DFT results

clean Mo(110), reaction Mo(NtBu)2(NMe2)2 → Mo(NtBu)(NMe2)2* + NtBu* (Mo(NtBu)2(NMe2)2 = bis(tert-butylimido)bis(dimethylamido)molybdenum) at a full inhibitor layer of butanethiol (bound by BuSH → C4H9S* + ½ H2; 5.9 per nm²), less one molecule per cell,, cell footprint 1.54 nm² by r2SCAN+rVV10 (remark: not checked against measurements; a surface atom is drawn up, over an unknown barrier; from a constrained structure, not a true saddle; its electronic state is in doubt) => E_TS − E(separated reactants) 5.89 eV, activation barrier relative to the adsorbed state 6.60 eV, TS energy on the inhibited surface relative to that on the uninhibited surface, each at its best site 10.72 eV
clean Ru(0001), reaction Ru(C6H6)(chd) → C12H13Ru* + H* (by C-H scission; Ru(C6H6)(chd) = (benzene)(1,3-cyclohexadiene)ruthenium) at a full inhibitor layer of acetic acid (bound by AcOH → C2H3O2* + ½ H2; 7.6 per nm²), cell footprint 1.57 nm² by optB88-vdW//r2SCAN+rVV10 (remark: not checked against measurements; from a constrained structure, not a true saddle; the inhibitors move aside, over an unknown barrier) => E_TS − E(separated reactants) 6.16 eV, activation barrier relative to the adsorbed state 6.68 eV, TS energy on the inhibited surface relative to that on the uninhibited surface, each at its best site 8.61 eV
NH2/NH-terminated amorphous Si3N4 (4.3 NH2/nm², 4.3 NH/nm²), reaction MoOF4 → MoOF3* + F*, cell footprint 1.16 nm² by r2SCAN+rVV10 (remark: this method missed its lab check on barriers; its edge-sharing tetrahedra may be unusually reactive; one patch of a glass that a learned potential made; the slab has a lower form) => E_TS − E(separated reactants) -0.46 eV
bare TiN(100), reaction [C2H2N3]* + Ru(EtCp)2 → EtCp* + [C2H2N3]Ru(EtCp)* (Ru(EtCp)2 = bis(ethylcyclopentadienyl)ruthenium) at a full inhibitor layer of 1,2,4-triazole (bound by triazole → C2H2N3* + ½ H2; 5.6 per nm²), 1.78 nm² cell by r2SCAN+rVV10 (remark: not checked against measurements; from a constrained structure, not a true saddle) => E_TS − E(separated reactants) 8.09 eV, activation barrier relative to the adsorbed state 9.09 eV
clean W(110), reaction Hf(OtBu)4 → Hf(OtBu)3* + OtBu* (Hf(OtBu)4 = tetrakis(tert-butoxo)hafnium) at a full inhibitor layer of bis(dimethylamino)dimethylsilane (bound by SiMe2(NMe2)2 → SiC4H12N* + C2H6N*; 1.3 per nm²), cell footprint 1.48 nm² by optB88-vdW//r2SCAN+rVV10 (remark: not checked against measurements; from a constrained structure, not a true saddle; the inhibitors move aside, over an unknown barrier) => E_TS − E(separated reactants) 2.20 eV, activation barrier relative to the adsorbed state 3.37 eV, TS energy on the inhibited surface relative to that on the uninhibited surface, each at its best site 4.63 eV
amorphous SiO2 surface with an OH density of 4.1 nm⁻², reaction O-H* + Ru(acac)2(CO)2 → O-Ru(acac)(CO)2* + Hacac (Ru(acac)2(CO)2 = bis(acetylacetonato)dicarbonylruthenium) at a full inhibitor layer of (dimethylamino)trimethylsilane (bound by SiMe3(NMe2) + H* → SiC3H9* + C2H7N; 2.8 per nm²), cell footprint 1.45 nm² by r2SCAN+rVV10 (remark: not checked against measurements; from a constrained structure, not a true saddle; one patch of a glass that a learned potential made; the slab has a lower form) => E_TS − E(separated reactants) 3.11 eV, activation barrier relative to the adsorbed state 3.91 eV, TS energy on the inhibited surface relative to that on the uninhibited surface, each at its best site 3.32 eV
amorphous Al2O3 surface with an OH density of 7.2 nm⁻², reaction Si2H6 → SiH2(SiH3)* + H*, cell footprint 1.11 nm² by HSE06-D3(BJ)//r2SCAN+rVV10 (remark: r2SCAN+rVV10 missed its lab check on barriers; a lower path may exist; one patch of a glass that a learned potential made; the saddle may be that of another motion; the slab has a lower form) => E_TS − E(separated reactants) 0.68 eV
hydroxylated monoclinic ZrO2 (-111) surface with a bridging OH density of 4.5 nm⁻², reaction O-H* + MoO2Cl2 → O-MoO2Cl* + HCl at a full inhibitor layer of butanal (bound by butanal + H* → C4H9O*; 3.0 per nm²), less one molecule per cell,, cell footprint 1.33 nm² by optB88-vdW//r2SCAN+rVV10 (remark: not checked against measurements; from a constrained structure, not a true saddle; the products lie above the transition state) => E_TS − E(separated reactants) -1.29 eV, TS energy on the inhibited surface relative to that on the uninhibited surface, each at its best site 0.57 eV
Si32P4O74 supercell representing PSG with Si/P = 8, reaction P=O + H2O → P(OH)-OH of one molecule with one P=O bond, one typical site, bond length 1.45 Å, first shell of attacked P: O at 1.45, 1.57, 1.57, 1.58 Å, first shell of double-bonded O: 1 P by rev-vdW-DF2 on r2SCAN+rVV10 geometries (remark: barely checked against measurements; the glass is a bond-switching model; probably about 0.2 eV too low, to judge by coupled cluster on molecules) => ΔE‡ (relative to the separated gas molecule and glass) 1.06 eV, ΔE‡ relative to the molecule's lowest minimum beside the bond 1.42 eV
bare Cu(111), reaction RuO4 → RuO3* + O* at a full inhibitor layer of diethyl sulfide (bound by Et2S → C4H9S* + ½ H2; 2.7 per nm²), 1.48 nm² cell by r2SCAN+rVV10 (remark: not checked against measurements; from a constrained structure, not a true saddle; the inhibitors move aside, over an unknown barrier) => E_TS − E(separated reactants) -3.14 eV, activation barrier relative to the adsorbed state 0.59 eV, TS energy on the inhibited surface relative to that on the uninhibited surface, each at its best site -0.33 eV
amorphous HfO2 with 6.7 OH per nm², reaction O-H* + Hf(OtBu)4 → O-Hf(OtBu)3* + tBuOH (Hf(OtBu)4 = tetrakis(tert-butoxo)hafnium) at a full inhibitor layer of (dimethylamino)trimethylsilane (bound by SiMe3(NMe2) + H* → SiC3H9* + C2H7N; 2.5 per nm²), 1.19 nm² cell by optB88-vdW//r2SCAN+rVV10 (remark: not checked against measurements; a surface atom is drawn up, over an unknown barrier; one patch of a glass that a learned potential made; the top may be a constrained point on the way into the layer) => E_TS − E(separated reactants) -0.11 eV, TS energy on the inhibited surface relative to that on the uninhibited surface, each at its best site 1.94 eV
GeO2 (amorphous), reaction Ge-O + H2O → Ge-OH + H-O of one molecule with one Ge-O bond, one bond selected for low TS and product energies, r = 1.77 Å, CN(attacked Ge) = 4 O, CN(leaving O) = 2 Ge, angle at the leaving atom 114° by r2SCAN on r2SCAN+rVV10 geometries (remark: barely checked against measurements; a learned potential made the glass; probably about 0.2 eV too low, to judge by coupled cluster on molecules) => ΔE‡ (relative to the separated gas molecule and glass) 0.11 eV, ΔE‡ relative to the molecule's lowest minimum beside the bond 0.54 eV
hydrogenated amorphous silicon carbonitride (SiCN:H) with 39% H (modelled as Si36N22C28H54), reaction Si-C + H2S → Si-SH + H-C of one molecule with one Si-C bond, at one 1.84 Å bond picked as typical, with the attacked Si bonded to 2 N and 2 C, and the leaving C to 2 H and 2 Si at angles of 106°, 113° and 114° to the bond by rev-vdW-DF2 on r2SCAN+rVV10 geometries (remark: barely checked against measurements; the glass is a bond-switching model; probably about 0.2 eV too low, to judge by coupled cluster on molecules) => ΔE‡ (relative to the separated gas molecule and glass) 1.95 eV, ΔE‡ relative to the molecule's lowest minimum beside the bond 1.23 eV
AlN(0001), with NH2 on three in four of the top Al atoms and NH3 on the rest, carrying the product of N-H* + Mo(NtBu)2(NMe2)2 → N-Mo(NtBu)2(NMe2)* + HNMe2, reaction Mo(NtBu)2(NMe2)* + H2 → MoH(NtBu)2* + HNMe2, cell footprint 1.00 nm² by rev-vdW-DF2//r2SCAN+rVV10 (remark: not checked against measurements; the polar slab has an unscreened field; the precursor's own reaction is doubtful; the reference surface relaxed to a lower form) => E_TS − E(separated reactants) 1.63 eV, final-state energy with products adsorbed, relative to reactants at infinite separation 0.35 eV, overall energy change of reaction from isolated reactants to isolated products 0.75 eV, product desorption energy 0.40 eV